First-principles data

crystal; method; remark; result
one F atom on free-standing pristine monolayer 1H-WSe2; transition-state theory on r²SCAN+rVV10; "not checked against measurements; the atom probably desorbs more easily than it passes; rough, by a factor of ten or more; no tunnelling"; "log10 of the rate of crossing the barrier through the sheet in s⁻¹ (from where it lands, 25 °C) -40.5; log10 of the prefactor for crossing the barrier through the sheet in s⁻¹ (from where it lands, 25 °C) 11.5; log10 of the rate of crossing the barrier through the sheet in s⁻¹ (from where it lands, 400 °C) -11.5; log10 of the prefactor for crossing the barrier through the sheet in s⁻¹ (from where it lands, 400 °C) 11.6"
one S atom on free-standing graphene with a single C vacancy whose 3 rim atoms are replaced by N; transition-state theory on rev-vdW-DF2 on r²SCAN+rVV10 geometries; "not checked against measurements; bonds of the sheet break open; the atom probably desorbs more easily than it passes; rough, by a factor of ten or more; no tunnelling"; "log10 of the rate of crossing the barrier through the sheet in s⁻¹ (from where it lands, 25 °C) -37.0; log10 of the rate of crossing the barrier through the sheet in s⁻¹ (from where it lands, 400 °C) -9.3"
one F atom on free-standing graphene with a 21.8° tilt boundary of pentagons and heptagons; transition-state theory on RPBE-D3(0) on r²SCAN+rVV10 geometries; "not checked against measurements; bonds of the sheet break open; the atom probably desorbs more easily than it passes; rough, by a factor of ten or more; no tunnelling"; "log10 of the rate of crossing the barrier through the sheet in s⁻¹ (from where it lands, 25 °C) -76.7; log10 of the rate of crossing the barrier through the sheet in s⁻¹ (from where it lands, 400 °C) -27.1"
single O atom on a freestanding 1H-WSe2 monolayer with one Se vacancy in the top surface; transition-state theory on HSE06-D3(BJ) on r²SCAN+rVV10 geometries; "not checked against measurements; a lower site may be missing; the highest hop lies on one face, not in the crossing; rough, by a factor of ten or more; no tunnelling"; "log10 of the rate of crossing the barrier through the sheet in s⁻¹ (from where it lands from above, 25 °C) -98.1; log10 of the rate of crossing the barrier through the sheet in s⁻¹ (from where it lands from above, 400 °C) -35.8"
one Se atom on free-standing graphene with a single C vacancy whose 3 rim atoms are replaced by N; transition-state theory on rev-vdW-DF2 on r²SCAN+rVV10 geometries; "not checked against measurements; bonds of the sheet break open; the atom probably desorbs more easily than it passes; rough, by a factor of ten or more; no tunnelling"; "log10 of the rate of crossing the barrier through the sheet in s⁻¹ (from where it lands, 25 °C) -48.2; log10 of the rate of crossing the barrier through the sheet in s⁻¹ (from where it lands, 400 °C) -14.6"
isolated Cl atom on free-standing pristine single-layer 1H-WSe2; transition-state theory on HSE06-D3(BJ) on r²SCAN+rVV10 geometries; "not checked against measurements; bonds of the sheet break open; new bonds form within the sheet; the atom probably desorbs more easily than it passes; rough, by a factor of ten or more; no tunnelling"; "log10 of the rate of crossing the barrier through the sheet in s⁻¹ (from where it lands, 25 °C) -96.5; log10 of the rate of crossing the barrier through the sheet in s⁻¹ (from where it lands, 400 °C) -36.5"
one He atom on free-standing monolayer 1H-MoS2 with a vacancy of one Mo and all its six S neighbours; transition-state theory on rev-vdW-DF2 on r²SCAN+rVV10 geometries; "not checked against measurements; the empty opening is metastable; rough, by a factor of ten or more; no tunnelling"; "log10 of the rate of crossing the barrier through the sheet in s⁻¹ (per opening, from the gas at 1 bar, 25 °C) -0.6; log10 of the rate of crossing the barrier through the sheet in s⁻¹ (per opening, from the gas at 1 bar, 400 °C) 3.9"
single H2O molecule + free-standing monolayer h-BN with a 4-atom pore (an N and its three first neighbours missing) and 6 rim atoms each terminated by one H; transition-state theory on rev-vdW-DF2 on r²SCAN+rVV10 geometries; "not checked against measurements; rough, by a factor of ten or more; no tunnelling"; "log10 of the rate of crossing the barrier through the sheet in s⁻¹ (per opening, from the gas at 1 bar, 25 °C) -6.1; log10 of the rate of crossing the barrier through the sheet in s⁻¹ (per opening, from the gas at 1 bar, 400 °C) -0.2"
one C atom on free-standing monolayer 1H-WS2 with two S vacancies, one in each face and as close as they can be; transition-state theory on HSE06-D3(BJ) on r²SCAN+rVV10 geometries; "not checked against measurements; bonds of the sheet break open; only between two bound sites, not for getting free; leaving the opening costs more; rough, by a factor of ten or more; no tunnelling"; "log10 of the rate of crossing the barrier through the sheet in s⁻¹ (from where it lands, 25 °C) 4.8; log10 of the rate of crossing the barrier through the sheet in s⁻¹ (from where it lands, 400 °C) 9.4"